Calculated properties

When monoclinic ordered Ba2Zn0.5Cd0.5As2 [Cm] is calculated with PET-OMat-S (machine-learned potential) (remark: doubtful: this method may have relaxed the cell to another structure than the given one), the shear modulus (Hill average) is 16.50 GPa and the Young's modulus (Hill average) is 41.78 GPa. When PdInBi [P63mc] is calculated with PET-OMat-S (machine-learned potential), the shear modulus (Hill average) is 16.59 GPa, the Young's modulus (Hill average) is 45.32 GPa, the elastic constant C11 is 78.99 GPa, the elastic constant C12 is 49.73 GPa, the elastic constant C13 is 43.03 GPa and the elastic constant C33 is 77.58 GPa. When monoclinic Re2MoS5Se [Cm] is calculated with rVV10, the shear modulus (Hill average) is 30.18 GPa, the Young's modulus (Hill average) is 76.26 GPa and the Poisson's ratio (Hill average) is 0.263. We ran SevenNet-l3i5 (machine-learned potential) on trigonal AgTlGeBr6 [P312] and found that its shear modulus (Hill average) is 3.14 GPa, its Young's modulus (Hill average) is 8.74 GPa, its elastic constant C11 is 25.23 GPa, its elastic constant C12 is 16.23 GPa, its elastic constant C13 is 8.62 GPa and its elastic constant C33 is 13.92 GPa. When orthorhombic Hf-Cu-Ga compound Hf2CuGa [Amm2] is calculated with PET-OMat-S (machine-learned potential), the shear modulus (Hill average) is 58.65 GPa, the Young's modulus (Hill average) is 150.9 GPa, the Poisson's ratio (Hill average) is 0.287, the longitudinal speed of sound in a polycrystal is 4.153 km/s, the transverse speed of sound in a polycrystal is 2.271 km/s and the elastic Debye temperature is 288.3 K. When monoclinic Cd2HgSe2S [Cm] is calculated with PBEsol, the shear modulus (Hill average) is 15.06 GPa, the Young's modulus (Hill average) is 41.34 GPa, the highest zone-centre vibration of the computed cell is 266.7 cm⁻¹, the Poisson's ratio (Hill average) is 0.373, the longitudinal speed of sound in a polycrystal is 3.442 km/s and the transverse speed of sound in a polycrystal is 1.550 km/s. When tetragonal AuSbAs2 [I-42d] is calculated with MACE-MPA-0 (machine-learned potential), the shear modulus (Hill average) is 8.89 GPa, the Young's modulus (Hill average) is 25.31 GPa, the elastic constant C11 is 61.71 GPa, the elastic constant C12 is 51.82 GPa, the elastic constant C13 is 51.42 GPa and the elastic constant C33 is 66.37 GPa. In the lab, CaF2 (Fm-3m) shows a Young's modulus of 98.6 GPa (298 K, Irtran 3) and a longitudinal speed of sound of 6.679 km/s (295.5 K, Hill average of single-crystal constants). In the lab, CaF2 (cubic, Fm-3m) shows a Poisson's ratio of 0.29 (polycrystal, 293 K). In the lab, CaF2 (fluorite, Fm-3m) shows a shear modulus of 42.74 GPa (298 K, Hill average of single-crystal constants, pulse ultrasonic) and a transverse speed of sound of 3.62 km/s (isotropic polycrystalline average). We ran PET-OMAD-S (machine-learned potential) on PbCl2-type calcium fluoride and found that its shear modulus (Hill average) is 31.70 GPa, its Young's modulus (Hill average) is 83.48 GPa, its energy relative to the fluorite structure is 42.59 meV/atom, its Poisson's ratio (Hill average) is 0.317, its longitudinal speed of sound in a polycrystal is 5.772 km/s and its transverse speed of sound in a polycrystal is 2.990 km/s. We ran PET-OMat-S (machine-learned potential) on trigonal hafnium platinum oxide HfPt2O6 [P-31m] and found that its shear modulus (Hill average) is 87.31 GPa, its Young's modulus (Hill average) is 229.0 GPa, its elastic constant C11 is 360.7 GPa, its elastic constant C12 is 168.7 GPa, its elastic constant C13 is 170.1 GPa and its elastic constant C33 is 195.3 GPa. We ran MACE-MPA-0 (machine-learned potential) on tetragonal Rh-Ni-Al compound Rh2NiAl [P4/mmm] and found that its shear modulus (Hill average) is 78.93 GPa, its Young's modulus (Hill average) is 209.6 GPa, its elastic constant C11 is 336.9 GPa, its elastic constant C12 is 86.88 GPa, its elastic constant C13 is 177.7 GPa and its elastic constant C33 is 267.2 GPa. When CsGeSbI6 [P312] is calculated with PBEsol, the shear modulus (Hill average) is 3.46 GPa, the Young's modulus (Hill average) is 9.29 GPa, the elastic constant C11 is 17.37 GPa, the elastic constant C12 is 8.61 GPa and the elastic constant C13 is 7.87 GPa. When LaIrCu [Imma] is calculated with MACE-MPA-0 (machine-learned potential), the shear modulus (Hill average) is 27.28 GPa, the Young's modulus (Hill average) is 75.73 GPa, the Poisson's ratio (Hill average) is 0.388, the longitudinal speed of sound in a polycrystal is 3.574 km/s, the transverse speed of sound in a polycrystal is 1.528 km/s and the elastic Debye temperature is 193.7 K. When cubic lithium copper antimonide Li2CuSb [F-43m] is calculated with PBEsol, the shear modulus (Hill average) is 38.66 GPa, the Young's modulus (Hill average) is 95.12 GPa, the elastic constant C11 is 82.23 GPa, the elastic constant C12 is 47.05 GPa and the elastic constant C44 is 65.00 GPa. When monoclinic LiHg2TlTe2Se2 [C2] is calculated with MACE-MPA-0 (machine-learned potential), the shear modulus (Hill average) is 10.38 GPa, the Young's modulus (Hill average) is 27.67 GPa, the Poisson's ratio (Hill average) is 0.332, the longitudinal speed of sound in a polycrystal is 2.517 km/s, the transverse speed of sound in a polycrystal is 1.261 km/s and the elastic Debye temperature is 131.8 K. We ran PET-OMAD-S (machine-learned potential) on tetragonal scandium magnesium antimonide ScMg2Sb [P4/mmm] and found that its shear modulus (Hill average) is 22.13 GPa, its Young's modulus (Hill average) is 57.89 GPa, its elastic constant C11 is 77.80 GPa, its elastic constant C12 is 64.81 GPa, its elastic constant C13 is 27.04 GPa and its elastic constant C33 is 70.63 GPa. When rhombohedral ordered AlP0.25As0.5Sb0.25 [R3m] is calculated with PET-OMAD-S (machine-learned potential), the shear modulus (Hill average) is 32.18 GPa, the Young's modulus (Hill average) is 82.79 GPa, the elastic constant C11 is 110.2 GPa, the elastic constant C12 is 43.74 GPa, the elastic constant C13 is 36.60 GPa and the elastic constant C33 is 127.8 GPa. We ran PET-MAD-S 1.6 (machine-learned potential) on CsAlTe2 [I4/mcm] and found that its shear modulus (Hill average) is 10.99 GPa, its Young's modulus (Hill average) is 27.61 GPa, its elastic constant C11 is 29.79 GPa, its elastic constant C12 is 12.30 GPa, its elastic constant C13 is 7.31 GPa and its elastic constant C33 is 61.43 GPa. We ran PBEsol on orthorhombic Ag-In-Ga compound AgInGa2 [Pmm2] and found that its shear modulus (Hill average) is 5.37 GPa, its Young's modulus (Hill average) is 15.67 GPa, its Poisson's ratio (Hill average) is 0.459, its longitudinal speed of sound in a polycrystal is 2.995 km/s, its transverse speed of sound in a polycrystal is 0.823 km/s and its elastic Debye temperature is 104.8 K. When rhombohedral ordered Zn0.2Cd0.8S0.4Te0.6 [R3m] is calculated with MACE-MPA-0 (machine-learned potential), the shear modulus (Hill average) is 14.74 GPa, the Young's modulus (Hill average) is 39.45 GPa, the elastic constant C11 is 63.53 GPa, the elastic constant C12 is 29.52 GPa, the elastic constant C13 is 26.13 GPa and the elastic constant C33 is 76.55 GPa. We ran MACE-MPA-0 (machine-learned potential) on tetragonal yttrium nickel platinum carbide Y2NiPtC [P4/mmm] and found that its shear modulus (Hill average) is 46.72 GPa, its Young's modulus (Hill average) is 123.6 GPa, its elastic constant C11 is 178.7 GPa, its elastic constant C12 is 69.45 GPa, its elastic constant C13 is 69.53 GPa and its elastic constant C33 is 291.6 GPa. We ran PET-OMAD-S (machine-learned potential) on cubic Ag-Cu-Al compound AgCuAl6 [Fm-3m] and found that its shear modulus (Hill average) is 35.02 GPa, its Young's modulus (Hill average) is 93.70 GPa, its elastic constant C11 is 147.2 GPa, its elastic constant C12 is 70.81 GPa, its elastic constant C44 is 33.06 GPa and its Poisson's ratio (Hill average) is 0.338. When tetragonal In2BP3 [I-4m2] is calculated with PET-OMat-S (machine-learned potential), the shear modulus (Hill average) is 38.09 GPa, the Young's modulus (Hill average) is 98.45 GPa, the elastic constant C11 is 129.3 GPa, the elastic constant C12 is 38.14 GPa, the elastic constant C13 is 60.25 GPa and the elastic constant C33 is 141.1 GPa. We ran r2SCAN on orthorhombic Mo-Au compound MoAu3 [Pmmn] (remark: doubtful) and found that its shear modulus (Hill average) is 40.94 GPa, its Young's modulus (Hill average) is 112.2 GPa, its Poisson's ratio (Hill average) is 0.370, its longitudinal speed of sound in a polycrystal is 3.486 km/s, its transverse speed of sound in a polycrystal is 1.581 km/s and its elastic Debye temperature is 204.8 K. We ran PET-OMat-S (machine-learned potential) on NaLi2Ce3S6 [C2/m] and found that its shear modulus (Hill average) is 21.53 GPa, its Young's modulus (Hill average) is 53.66 GPa, its highest zone-centre vibration of the computed cell is 250.9 cm⁻¹, its energy of mixing from NaCeS2 and LiCeS2 in the R-3m structure is 8.122 meV/atom, its Poisson's ratio (Hill average) is 0.246 and its longitudinal speed of sound in a polycrystal is 4.066 km/s. We ran MACE-MPA-0 (machine-learned potential) on tetragonal In-Ni-Cu-Sn compound InNiCu2Sn8 [I4/mmm] and found that its shear modulus (Hill average) is 6.88 GPa, its Young's modulus (Hill average) is 19.88 GPa, its elastic constant C11 is 76.94 GPa, its elastic constant C12 is 54.54 GPa, its elastic constant C13 is 46.95 GPa and its elastic constant C33 is 85.59 GPa. We ran PET-MAD-S 1.6 (machine-learned potential) on tetragonal Ga2GeTe [I-42d] and found that its shear modulus (Hill average) is 29.47 GPa, its Young's modulus (Hill average) is 74.91 GPa, its elastic constant C11 is 80.87 GPa, its elastic constant C12 is 40.47 GPa, its elastic constant C13 is 41.20 GPa and its elastic constant C33 is 82.85 GPa. When trigonal In2AlP2As [P3m1] is calculated with PET-OMat-S (machine-learned potential), the shear modulus (Hill average) is 33.30 GPa, the Young's modulus (Hill average) is 84.60 GPa, the elastic constant C11 is 112.5 GPa, the elastic constant C12 is 39.66 GPa, the elastic constant C13 is 31.63 GPa and the elastic constant C33 is 121.6 GPa. When Cd3Hg2Te5 [R3m] is calculated with PBEsol, the shear modulus (Hill average) is 13.97 GPa, the Young's modulus (Hill average) is 37.68 GPa, the elastic constant C11 is 64.35 GPa, the elastic constant C12 is 32.47 GPa, the elastic constant C13 is 28.08 GPa and the elastic constant C33 is 67.80 GPa. When rhombohedral strontium copper germanide SrCu2Ge [R-3m] is calculated with MACE-MPA-0 (machine-learned potential), the shear modulus (Hill average) is 26.27 GPa, the Young's modulus (Hill average) is 65.94 GPa, the elastic constant C11 is 132.6 GPa, the elastic constant C12 is 44.39 GPa, the elastic constant C13 is 8.01 GPa and the elastic constant C33 is 61.22 GPa. We ran PET-OMat-S (machine-learned potential) on orthorhombic Ca-Cu-Ni compound Ca2CuNi2 [Immm] and found that its shear modulus (Hill average) is 32.54 GPa, its Young's modulus (Hill average) is 83.69 GPa, its Poisson's ratio (Hill average) is 0.286, its longitudinal speed of sound in a polycrystal is 4.812 km/s, its transverse speed of sound in a polycrystal is 2.634 km/s and its elastic Debye temperature is 330.7 K. We ran LDA on tetragonal ordered K0.5Na0.5MgAs [P4mm] and found that its shear modulus (Hill average) is 16.91 GPa, its Young's modulus (Hill average) is 43.76 GPa, its elastic constant C11 is 79.75 GPa, its elastic constant C12 is 9.20 GPa and its elastic constant C13 is 22.24 GPa. We ran PBEsol on trigonal ordered Ga1.5Al1.5NAs2 [P3m1] and found that its shear modulus (Hill average) is 31.64 GPa, its Young's modulus (Hill average) is 84.17 GPa, its elastic constant C11 is 114.7 GPa, its elastic constant C12 is 70.66 GPa, its elastic constant C13 is 49.61 GPa and its elastic constant C33 is 180.8 GPa.